First-principles data

amorphous InGaZnO₄ generated with a cooling rate of 3 K/ps, O atom (bonded to 1 In, 2 Ga and 1 Zn; 3.27 Å from the defect) at an O vacancy holding one H (charge -1; as H on metal; the missing O was bonded to 1 In, 1 Ga and 2 Zn; nearest metals Zn at 1.3 Å, Ga at 1.9 Å, Zn at 1.9 Å, In at 2.6 Å and Ga at 3.2 Å) by HSE06 on r²SCAN geometries (remark: such values missed their lab check; a learned potential made the glass; it may ionize in a larger cell; metals trap two of the electrons, and in HSE06 such forms are almost never as stable as charge +1) → oxygen-17 quadrupolar coupling C_Q -1.75 MHz
Si₂N₂O (space group Cmc2₁), Mn_Si center, charge -2, spin 5/2, about C1 symmetry, nucleus: N with 2 Si at 1.64 Å and 1 Mn at 2.02 Å, 2.02 Å from the atom with the most spin by HSE06 hybrid DFT → nitrogen-14 hyperfine interaction tensor eigenvalue closest to zero 0.75 MHz, ¹⁴N principal hyperfine coupling constant (middle by magnitude) 1.06 MHz, largest-magnitude principal value of the ¹⁴N hyperfine tensor 2.20 MHz, core-polarization correction to the ¹⁴N Fermi-contact hyperfine coupling -0.28 MHz
RhAl (space group Pm3̄m), tensile loading in the [111] direction, uniaxial stress state by r2SCAN meta-GGA → transverse strain ε_[11̄0] under an applied tensile strain of 15% -3.6 %
clean (100) surface of Si₀.₅Ge₀.₅ with a p(2×2) arrangement of buckled dimers, one impact of a neutral 35 eV Ar atom, along the normal, targeting a point 0.1 Å from the highest Si, on a line 0.10 Å from Si 0.9 Å under the top and 1.97 Å from Ge 3.1 Å under the top, slab at 0 K, depths under the host's highest atom (negative = above) by r²SCAN molecular dynamics (remark: one trajectory, not a mean) → kinetic energy of the target slab 288.4 fs into the simulation 6.20 eV
amorphous In-Ga-Zn oxide (In:Ga:Zn = 2:1:3), In atom (neighbours O at 2.15, 2.16, 2.19 and 2.44 Å; nearest metal Zn at 3.03 Å; 1.8 Å from the defect) with the most spin in its sphere at an O vacancy with one H 3.0 Å away (charge 0; as H on metal; the missing O was bonded to 2 In and 2 Zn; the metals nearest to the vacant site are In at 1.8 Å, Zn at 2.1 Å, Zn at 2.1 Å, Zn at 2.5 Å and Zn at 3.4 Å) by r2SCAN meta-GGA (remark: a learned potential made the glass; the structure isn't a minimum in HSE06; this form is never the stable one in HSE06) → s-channel spin population in the atom's projector augmented-wave sphere 0.099 electrons, α minus β p-electron population in the atom's PAW sphere 0.066 electrons, nd↑ − nd↓ in the atom's PAW sphere 0.006 electrons
wurtzite AlN, Zr_Al–B_Al center, charge -1, spin 1, about Cs symmetry, nucleus: N with 1 B at 1.45 Å, 2 Al at 1.91 Å and 1 Zr at 2.13 Å, 2.13 Å from the atom with the most spin by HSE06 hybrid DFT (remark: sensitive to the k-mesh; the sign means little, as η is near 1) → quadrupolar coupling constant CQ for nitrogen-14 -0.68 MHz, EFG asymmetry (Vxx − Vyy)/Vzz 0.93
amorphous In-Ga-Zn oxide (In:Ga:Zn = 1:2:1), Ga atom (bonded to 4 O; 2.93 Å from the defect) (the lower in shift of 2 such) at an O vacancy holding one H (charge -1; as H on metal; the missing O was bonded to 2 Ga and 1 Zn; nearest metals Ga at 1.4 Å, Ga at 2.1 Å, Zn at 2.6 Å, Ga at 2.9 Å and Ga at 3.1 Å) by r2SCAN meta-GGA (remark: not checked against measurements; a learned potential made the glass; it may ionize in a larger cell; metals trap two of the electrons, and in HSE06 such forms are almost never as stable as charge +1; without the cell's charged background, about 0.2 eV higher per unit of positive charge; with the core hole its sign may differ) → Ga 1s XPS binding energy shift (initial-state approximation) referenced to the mean of all Ga sites in the defect-free film -0.19 eV, initial-state Ga 1s core-level binding energy shift relative to the same atom in the defect-free structure -0.01 eV
polar Pca2₁ Hf₀.₅Zr₀.₅O₂ containing Tb on 6.25% of cation sites together with compensating O-site vacancies on 1.56% of O sites, zero stress, single Hf₁₅Zr₁₅Tb₂O₆₃ SQS, single domain, axis 1 ∥ long axis, axis 3 ∥ P (fluorite reference) by DFT (PBEsol) (remark: not checked against measurements) → piezoelectric coefficient e33 -1.37 C m⁻², piezoelectric coefficient e31 -1.26 C m⁻², piezoelectric coefficient e32 -1.52 C m⁻², piezoelectric coefficient e15 -0.19 C m⁻², piezoelectric coefficient e24 0.69 C m⁻²
reactant complex of the gas-phase oxidative addition Ir(C2H4)(acac) + HI → IrH(C2H4)(acac)I, singlet; acac: acetylacetonate by PBE0-D3(BJ)//ωB97X-D3(BJ) (remark: not checked against measurements) → relative enthalpy at 298 K (vs. separated reactants) -118.3 kJ mol⁻¹
Ni₃Si (space group Pm3̄m), V_Si–S complex, S uptake from H₂S with H₂ evolution, at a site bordered by 12 Ni, counting the cost of creating the vacancy by moving one Si to its elemental phase by r2SCAN meta-GGA (remark: not checked against measurements) → solution energy without ZPE correction 2.68 eV, ZPE-corrected solution energy 2.56 eV
SiI₃N(CH₃)₂* on TiSi₂(131) (C54 phase, Si/Ti termination, cell with a < b < c) by rev-vdW-DF2 (remark: this method missed its lab check; an adsorbed state has a lower form, perhaps behind a barrier; some starts fell apart, so it may be short-lived) → adsorption energy ΔE_ads (exothermic negative) -1.82 eV, formation energy with gas-phase CH₄, NH₃, SiH₄, HI and H₂ molecules as reference -2.48 eV
Si-O bond-breaking step in wet etching of low-k SiCOH (modeled by the Si(CH₃)(OH)₂-OSiH₃ cluster) by aqueous OH⁻, associative pathway, 4 additional explicit waters, etchant concentration 1 mol/L by LC-ωPBE-D3(BJ)/SMD//B3LYP-D4 (remark: this method missed its lab check) → ΔG‡ at 25 °C (maximum rise in G from the reactants or any prior minimum) 68.2 kJ mol⁻¹, base-10 logarithm of the per-bond Eyring rate in s⁻¹ at 25 °C and an etchant concentration of 1 mol L⁻¹ 0.8